r²SCAN+rVV10 gives pseudomorphic Ir on Hf(0001) a biaxial misfit strain (positive if stretched) (against its own fcc (111)) of 17.5 %. r²SCAN+rVV10 predicts that a fully strained (unrelaxed in-plane) epitaxial W layer on Nb(100) has a biaxial misfit strain (positive if stretched) (against its own bcc (100)) of 4.2 %. r²SCAN+rVV10 predicts that a fully strained (unrelaxed in-plane) epitaxial Nb layer on Au(100) has a biaxial misfit strain (positive if stretched) (against its own bcc (100)) of -12.0 % and a biaxial misfit strain (positive if stretched) (against fcc (100) at the same volume per atom) of -1.2 %. r²SCAN+rVV10 predicts that pseudomorphic Au on Ir(111) has a biaxial misfit strain (positive if stretched) (against its own fcc (111)) of -6.5 %. r²SCAN+rVV10 gives a coherently strained Cu film on fcc-Co(111) a biaxial misfit strain (positive if stretched) (against its own fcc (111)) of -1.6 %. r²SCAN+rVV10 predicts that Cu grown pseudomorphically on the clean MgO(100) surface has a biaxial misfit strain (positive if stretched) (against its own fcc (100)) of 17.8 % and a biaxial misfit strain (positive if stretched) (against bcc (100) at the same volume per atom) of 5.0 %. r²SCAN+rVV10 predicts that pseudomorphic Re on Ag(100) has a biaxial misfit strain (positive if stretched) (against fcc (100) at the same volume per atom) of 5.1 %. r²SCAN+rVV10 gives pseudomorphic Ag on Os(0001) a biaxial misfit strain (positive if stretched) (against its own fcc (111)) of -5.3 %. r²SCAN+rVV10 predicts that a coherently strained Fe film on fcc-Co(100) has a biaxial misfit strain (positive if stretched) (against its own bcc (100)) of -13.2 % and a biaxial misfit strain (positive if stretched) (against fcc (100) at the same volume per atom) of -2.6 %. r²SCAN+rVV10 predicts that a fully strained (unrelaxed in-plane) epitaxial Al layer on Ag(110) has a biaxial misfit strain (positive if stretched) (against its own fcc (110)) of 2.2 %. r²SCAN+rVV10 gives pseudomorphic W on Au(100) a biaxial misfit strain (positive if stretched) (against its own bcc (100)) of -8.3 % and a biaxial misfit strain (positive if stretched) (against fcc (100) at the same volume per atom) of 2.9 %. r²SCAN+rVV10 predicts that a fully strained (unrelaxed in-plane) epitaxial Cu layer on Al(111) has a biaxial misfit strain (positive if stretched) (against its own fcc (111)) of 12.0 %. r²SCAN+rVV10 predicts that a fully strained (unrelaxed in-plane) epitaxial Ta layer on Rh(110) has a biaxial misfit strain (positive if stretched) (against fcc (110) at the same volume per atom) of -8.7 %. r²SCAN+rVV10 predicts that a fully strained (unrelaxed in-plane) epitaxial Co layer on Ir(110) has a biaxial misfit strain (positive if stretched) (against fcc (110) at the same volume per atom) of 10.2 %. r²SCAN+rVV10 gives a fully strained (unrelaxed in-plane) epitaxial Zn layer on Pd(111) a biaxial misfit strain (positive if stretched) (against its own hcp (0001)) of 6.0 % and a biaxial misfit strain (positive if stretched) (against fcc (111) at the same volume per atom) of 1.2 %. r²SCAN+rVV10 gives pseudomorphic Zn on Os(0001) a biaxial misfit strain (positive if stretched) (against its own hcp (0001)) of 5.2 % and a biaxial misfit strain (positive if stretched) (against fcc (111) at the same volume per atom) of 0.4 %. r²SCAN+rVV10 gives a fully strained (unrelaxed in-plane) epitaxial Fe layer on Cu(100) a biaxial misfit strain (positive if stretched) (against its own bcc (100)) of -11.8 % and a biaxial misfit strain (positive if stretched) (against fcc (100) at the same volume per atom) of -1.0 %. r²SCAN+rVV10 predicts that pseudomorphic V on Pt(110) has a biaxial misfit strain (positive if stretched) (against fcc (110) at the same volume per atom) of 4.7 %. r²SCAN+rVV10 predicts that a fully strained (unrelaxed in-plane) epitaxial Ni layer on Al(100) has a biaxial misfit strain (positive if stretched) (against its own fcc (100)) of 15.1 % and a biaxial misfit strain (positive if stretched) (against bcc (100) at the same volume per atom) of 2.5 %. r²SCAN+rVV10 gives a fully strained (unrelaxed in-plane) epitaxial Zn layer on Ir(110) a biaxial misfit strain (positive if stretched) (against fcc (110) at the same volume per atom) of -0.3 %. r²SCAN+rVV10 gives a fully strained (unrelaxed in-plane) epitaxial Co layer on Ni(100) a biaxial misfit strain (positive if stretched) (against fcc (100) at the same volume per atom) of -0.4 %.